Within ωB97M-V//ωB97X-D3(BJ), the gas-phase dissociative electron attachment e⁻ + GaMe2(hmds) → GaMe2⁻ + hmds (hmds: bis(trimethylsilyl)amido) (remark: not checked against measurements) is found to have a thermodynamic threshold energy at 0 K of 3.17 eV.

Boron at the zinc position in Zn3MgSe4 (#215) (atomically ordered alloy, growth limit most favourable to defect formation, boron and zinc chemical potentials of -0.17 and -1.4 eV, respectively, measured from the elements) was studied in r2SCAN with HSE06 band edges (remark: not checked against measurements), where its defect formation energy ΔH_D,q (q = +1, E_F = E_V) equals 0.05 eV, its defect formation energy ΔH_D,q (q = -1, E_F = E_V) equals 5.24 eV, its defect formation energy ΔH_D,q (q = -2, E_F = E_V) equals 8.74 eV and its formation energy with the Fermi level at midgap equals 1.37 eV.

Within r2SCAN with HSE06 band edges, an interstitial gold atom (Au_i) in tetragonal dizinc stannate (P4_122) (remark: a lower state may be missing; the guest may have taken a host atom's site; spin-orbit coupling matters here, and is left out; less sure for a partly filled d or f shell; a charge may not be stable; an unsure finite-size correction; the carriers may be the host's own; the host's gap may be too narrow) is found to have a (5+/4+) defect level above the top of the valence band of 0.27 eV and a (5+/4+) defect level below the bottom of the conduction band of 3.00 eV.

Within r2SCAN, F occupying the oxygen site in a-InGaZnO4 (where the host O had one 1.97 Å bond to Zn and three bonds to In of 2.06, 2.20 and 2.21 Å) (remark: a learned potential made the glass; not checked against measurements; one site in one model) is found to have a Fermi level, counted upwards from the conduction band minimum, at which the ion takes two electrons and parts into a neutral O vacancy and a distant ion (charge +1) of 0.24 eV.

A manganese-for-silicon substitution (Mn_Si) in orthorhombic disilicon dinitride oxide (Cmc2_1) (total spin moment of 2 μB in the +1 charge state and 3 μB in the 0 charge state) was studied in r2SCAN + one-dimensional multiphonon theory with HSE06 coupling (remark: from an extrapolated curve; such values missed their lab check badly, and real capture can be far faster), where its σ_p (direct multiphonon, 300 K, q = 0) equals 1.4e-15 cm².

Within HSE06 at r2SCAN's lattice, the silicon-carbon pair (Si_Hf–C_O) in ferroelectric orthorhombic hafnium(IV) oxide (charge +2, at a 4-fold site of O, C1 symmetry, local vibrational mode: the 3rd highest of 3, shared by the defect's C and Si) (remark: its lab check passed, but had no case like this; the structure may be metastable in r2SCAN) is found to have a harmonic frequency calculated in the 96-atom host supercell with one k-point of 864 cm⁻¹.

Within r2SCAN molecular dynamics, a primary W recoil in tungsten(IV) sulfide (2H, bonded to 6 S, 150-atom periodic cell, 0 K, lattice optimised with r2SCAN+rVV10, four-index PKA direction [0.69 0.31 -1 -0.51], 31° from the closest bond, path 1.2 Å from the S atom lying 2.1 Å ahead, E_R = 17.2 eV (single run)) is found to have a final number of sulfur vacancies (V_S) of 0.00, a final number of tungsten vacancies (V_W) of 1, a residual misplaced atom count (interstitial, shifted or anti-site) of 1, a number of same-species replacements of 0.00 and a final distance of the primary recoil atom from its original lattice site of 3.0 Å.

Within r2SCAN+rVV10, TaCl5 on fluorinated β-Ga2O3(010) (2.9 terminal F and 8.7 bridging F per nm²) (undissociated, 0.73 molecules/nm²) (remark: not checked against measurements; the surface is metastable, as it has a lower form) is found to have an E_slab+ads − E_slab − E_ads,free of -2.09 eV.

Within RPBE//rev-vdW-DF2, the reaction CuI* → Cu* + I* on Al-terminated θ-CuAl2(001) precovered with 15.7 Al per nm² (lateral cell area: 1.46 nm²) (remark: the surface itself rearranges; it may split as it lands) is found to have an activation energy from the adsorbed reactant of 0.00 eV.

Within TASK on r2SCAN+rVV10 geometries, an orthorhombic (Pca2_1) Hf0.5Zr0.5O2(001) ferroelectric capacitor with Ti-terminated TiN(111) electrodes at zero bias (8 cation planes thick, ordered alloy, rock-salt TiN strained to fit the film, abrupt single-domain model, polarization counted from cubic fluorite, with 1/2 O added for each outermost cation at its top interface, at the top electrode) (remark: the same calculation in r2SCAN+rVV10 missed its lab check; electrons in the film probably pin an interface's barrier; includes any change in the interface's bonding) is found to have a ferroelectric modulation of the electron barrier height (polarisation away from minus towards the electrode) of 0.35 eV.

Within RPBE//rev-vdW-DF2, Rh(acac)(cod) adsorbed on Rh(211) precovered with 7.3 CO per nm² (1.78 nm² cell, acac: acetylacetonate, cod: 1,5-cyclooctadiene) (remark: the same calculation in rev-vdW-DF2 missed its lab check on clean surfaces) is found to have a chemisorption or physisorption energy (negative if bound) of 2.09 eV and a shift in adsorption energy vs. the clean surface (positive if weaker) of 2.24 eV.

[Pb(C6H4O2)2]²⁻(aq) (distorted seesaw, singlet, ligand bound by 4 phenolic O; ligand, in any protonation state: catecholate) was studied in ωB97M-V/SMD//B3LYP-D4 with no outer waters, where its lowest Wiberg bond order from Pb to the ligand's phenolic O equals 0.33 and its highest Wiberg bond order from Pb to the ligand's phenolic O equals 0.41.